DFT results

formula, symmetry, case, functional, remark, result, lab value
hcp Ag, P63/mmc, +2.25% shear strain between [11-20] and [0001], WC, -, theoretical VBM–CBM gap 0.00 eV, "unstrained Ag (phase not stated): band gap 0 eV (a metal, no gap)"
HfZr5C3N3, P3m1, on the lattice of HfNb5C3N3, DFT (r2SCAN), -, average nearest-neighbor distance 2.211 Å; mean Zr-site bond distance (CN = 6) 2.237 Å, -
LaY2F3At6, Cm, -, rVV10, -, atomic volume 31.2 Å3/atom, -
MgZnO2, "P3m1, trigonal", -, WC, doubtful: it includes the strain energy of another functional's geometry, energy per atom referenced to the P-6m2 structure 16.00 meV atom⁻¹, -